With RPBE, we obtain for VSi [Fm-3m] (remark: without LO-TO splitting) a maximum zone-center phonon frequency (no LO-TO splitting) of 387 1/cm.